Simulation summary

Compound; Space group; System; Functional; Remark; Result
amorphous SiOₓ with x = 1.75 (modelled as Si40O70); -; one Ar atom; r2SCAN+rVV10; "not checked against measurements; the glass is a bond-switching model"; "permeation energy barrier ΔE_perm (top of the easiest pathway through the glass, with the free gas as zero), median value for 5 cells 1.15 eV; activation energy for permeation with ZPE correction (peak of the most favourable route through the glass, measured from the free gas, median across 5 cells) 1.17 eV; energy barrier for diffusion along the easiest path through the glass (highest point minus lowest-energy site, median of 5 supercells) 1.43 eV; diffusion barrier height ΔE‡ + ΔZPE (highest point of the easiest path through the glass minus the lowest site, median of 5 cells) 1.44 eV"
2-atom Cu cluster on bare C54-TiSi2(001); -; lowest form found, including any reaction with the surface; RPBE; "the same calculation in r2SCAN+rVV10 missed its lab check; it reacts with the surface, and a lower structure may well be missing; the thin slab distorts; the surface is metastable, as it has a lower form"; "energy per atom above the bulk-metal reference 0.17 eV; cohesive energy per atom of the adsorbed cluster, including its bonding to the surface, vs. free atoms (positive = bound) 2.87 eV"
aqueous species RuO3(OH)(H2O)⁻; -; trigonal bipyramidal, triplet; B3LYP-D4/C-PCM with no outer waters; -; "Ru–oxo bond length 1.746 angstrom; ruthenium–hydroxide bond length 1.966 angstrom; Ru–OH₂ distance 2.252 angstrom"
the reaction W(CO)2* → W(CO)* + CO* on W(110); -; -; harmonic transition-state theory on r2SCAN+rVV10//rev-vdW-DF2; the same calculation in rev-vdW-DF2 missed its lab check on barriers; "log10 of the forward rate constant in s⁻¹ at 200 °C -0.9; log10 of the forward rate constant in s⁻¹ at 300 °C 1.6; log10 of the forward rate constant in s⁻¹ at 400 °C 3.3; log10 of the reverse rate coefficient in s⁻¹ per surface site at 300 °C, for unit coverages of the reacting species 8.3"
Ti(cyclo[CCHCHCHCH])(CH3)2Cp adsorbed on N/Ti-terminated TiN(100); -; -; r2SCAN+rVV10//rev-vdW-DF2; the same calculation in rev-vdW-DF2 missed its lab check; E_form (ref. Ti(s), CH4(g), H2(g)) 11.60 eV
the aqueous cleavage of the Hf-O bond of Hf(OH)3-OHf(OH)3 (a cluster model of HfO2) by acid hydrolysis with H3O⁺; -; 1 further explicit water, etchant at 1 mol/L, hydrolysis; ωB97M-V/SMD//B3LYP-D4; "this method missed its lab check; the metal has fewer neighbors than in many solids, so may react far more easily than its film; the metal may hold too few waters; with so few waters the separated reactants lie too high, so the etchant seems too reactive; ωB97M-V's barriers on metals are below measured ones; forms with a further bridge, which can be much lower, were left out"; "gas-phase electronic energy component of the Gibbs free energy of activation at 25 °C 60.0 kJ/mol; implicit-solvent correction to the activation free energy at 25 °C 2.2 kJ/mol; zero-point energy contribution to the Gibbs free energy of activation at 25 °C -4.3 kJ/mol; thermal enthalpy contribution to ΔG‡ at 25 °C -3.2 kJ/mol; entropy term (-TΔS) of the free energy barrier at 25 °C 6.0 kJ/mol"
slab of Si(100)-(2×1) with one NH2 and one H bonded to every dimer, NH2 lining one side of the row and H the other; -; etch step (*Si)2(*SiH)Si(NH2) + HF(g) + H2O(g) → (*Si)2(*SiH)SiF + H2O(g) + NH3(g) (HF replacing NH2, with H2O as the proton's relay), 1.18 nm² cell; transition-state theory on RPBE//r2SCAN+rVV10; r2SCAN+rVV10 missed its lab check on barriers; "log10 of the forward rate constant (s⁻¹) at 25 °C, starting from the adsorbed reactant 6.4; log10 of the forward rate constant (s⁻¹) at 250 °C, starting from the adsorbed reactant 9.0; log10 of the forward rate constant (s⁻¹) at 600 °C, starting from the adsorbed reactant 10.4"
gas-phase dissociative ionization e⁻ + Zr(NH2)2(NMe2)2 → Zr(NH2)(NMe2)2⁺ + NH2 + 2 e⁻; -; -; PBE0-D3(BJ)//ωB97X-D3(BJ); not checked against measurements; reaction threshold energy from thermochemistry at 0 K 9.42 eV
bare, distorted (100) surface of cubic TaN; -; "C atom (bonded to H, C and N, and to Ta of the surface; one of 2 alike) of intact adsorbed pyridine, coverage 0.65 per nm²"; r2SCAN ΔSCF on r2SCAN+rVV10 geometries; "its lab check passed, but had no case like this; the thin slab distorts; the surface is metastable, as it has a lower form; the slab is probably too thin, so it may be 0.4 eV off"; C 1s core-level binding energy relative to EF (calibrated against one experimental peak) 285.36 eV
the aqueous cleavage of the Si-H bond of Si(GeH3)(OH)2-H (a cluster model of SiGe) by HF; -; 3 further explicit waters, etchant at 1 mol/L, an alternative to the lowest path found, associative path; LC-ωPBE-D3(BJ)/SMD//B3LYP-D4; "this method missed its lab check; a structure keeps a stray imaginary mode"; Gibbs free energy of activation ΔG‡ at 25 °C for the greatest climb from the reactants or any previously reached minimum 74.5 kJ/mol
gas-phase ligand exchange Ir(acac)(cod) + Si2H6 → IrH(cod) + CH3C(O)CHC(CH3)OSiH2SiH3; -; acac: acetylacetonate, cod: 1,5-cyclooctadiene; transition-state theory with Eckart tunneling on ωB97M-V//ωB97X-D3(BJ); not checked against measurements; "log10 k at 100 °C (high-pressure limit, k in cm³ molecule⁻¹ s⁻¹) -29.7; log10 k at 200 °C (high-pressure limit, k in cm³ molecule⁻¹ s⁻¹) -25.0; log10 k at 300 °C (high-pressure limit, k in cm³ molecule⁻¹ s⁻¹) -22.4; log10 k at 400 °C (high-pressure limit, k in cm³ molecule⁻¹ s⁻¹) -21.2"
a shorted capacitor of wurtzite AlN (0001) between Al(111) electrodes; -; 10 cation planes thick, fcc Al strained to fit the film, abrupt single-domain model, planes counted from the interface that the polarization points away from; r2SCAN+rVV10; "not checked against measurements; an electrode reconstructed"; "out-of-plane component of the cation–anion relative polar displacement for cation layer 1 0.58 angstrom; out-of-plane component of the cation–anion relative polar displacement for cation layer 2 0.59 angstrom; out-of-plane component of the cation–anion relative polar displacement for cation layer 3 0.59 angstrom; out-of-plane component of the cation–anion relative polar displacement for cation layer 4 0.59 angstrom; out-of-plane component of the cation–anion relative polar displacement for cation layer 5 0.59 angstrom; out-of-plane component of the cation–anion relative polar displacement for cation layer 6 0.59 angstrom"
Ir; Fm-3m; unsupported (111) film with a thickness of 1.78 nm, made, 8 atomic layers, with 7.8 N atoms/nm² adsorbed in an ordered layer on the top face; PBEsol on rescaled r2SCAN geometries; this method missed its lab check on elements' work functions; mean work function φ (upper and lower surfaces) 5.94 eV
low-density a-InGaZnO4 (ρ = 4.75 g/cm³); -; "Zn atom (bonded to 4 O; 3.65 Å from the defect) at an O vacancy (charge +2; the missing O was bonded to 1 In, 1 Ga and 1 Zn; nearest metals Zn at 2.0 Å, In at 2.3 Å, Ga at 2.9 Å, Zn at 3.2 Å and Ga at 3.3 Å)"; r2SCAN; "not checked against measurements; a learned potential made the glass; without the cell's charged background, about 0.2 eV higher per unit of positive charge; with the core hole its sign may differ"; "initial-state Zn 1s core-level shift (CLS) from the mean Zn binding energy in the defect-free film 0.32 eV; initial-state ΔBE(Zn 1s) vs. the same atom without the defect -0.11 eV"
a-In–Ga–Zn–O with cation ratio In:Ga:Zn = 4:1:1; -; "In atom (with a share of the trapped electrons; neighbours O at 2.10, 2.22, 2.28 and 2.31 Å; nearest metal Ga at 2.90 Å; 1.8 Å from the defect) at an O vacancy (charge 0; the missing O was bonded to 3 In and 1 Ga; nearest metals Ga at 1.5 Å, In at 1.8 Å, In at 2.3 Å, In at 2.8 Å and In at 3.8 Å)"; HSE06 ΔSCF on r2SCAN geometries; "not checked against measurements; a learned potential made the glass"; In 3d core-level binding energy shift relative to the In average in the defect-free film -0.11 eV
3C-SiC (F-43m) with Bi on 3.12% of the Si sites (1.5×10²¹ cm⁻³); -; periodic array of neutral dopants, at the undoped r2SCAN lattice, no spin-orbit coupling; LAK on r2SCAN geometries; not checked against measurements; calculated undoped host band gap 2.134 eV